Simulation summary

When neutral Ti on the Zr site in N5Ti3Zr2 in No. 71 (50-atom supercell, referenced to the pure elements) is calculated with PET-OMat-S (machine-learned potential), the defect formation energy is -0.02 eV.

We ran hybrid DFT (HSE06) on a neutral vacancy on the Hf sublattice (next to 2 S and 4 Se) in a sheet of HfSSe (36-atom supercell, referenced to the pure elements) (remark: doubtful: it includes the strain energy of another functional's geometry) and found that its defect formation energy is 7.14 eV.

We ran DFT (PBEsol) on a neutral S vacancy (next to 1 Ti and 2 Zr) in a sheet of Zr3TiS8 (36-atom cell, from the pure elements) (remark: doubtful) and found that its defect formation energy is 2.12 eV.

When a neutral vacancy on the Ru sublattice in RuYZn2 in No. 139 (32-atom supercell, referenced to the pure elements) is calculated with hybrid DFT (HSE06) (remark: doubtful: it includes the strain energy of another functional's geometry), the defect formation energy is 1.35 eV.

When a neutral Cd vacancy in Yb2CdS4 in I41/amd (28-atom cell, from the pure elements) is calculated with SCAN+rVV10 (remark: doubtful: it includes the strain energy of another functional's geometry), the defect formation energy is 4.48 eV.

We ran DFT (PBEsol) on a neutral vacancy on the Ba sublattice (site 1 of 2) in Ba6PdRh in No. 12 (32-atom supercell, referenced to the pure elements) and found that its defect formation energy is 1.86 eV.

We ran DFT (PBEsol) on a neutral vacancy on the Ca sublattice in CaCu2In in No. 51 (32-atom supercell, referenced to the pure elements) and found that its defect formation energy is 2.37 eV.

We ran DFT (PBEsol) on a neutral vacancy on the Ag sublattice (next to 2 Ag and 11 Co) in Ag2Co5Ni in No. 8 (24-atom supercell, referenced to the pure elements) and found that its defect formation energy is 1.11 eV.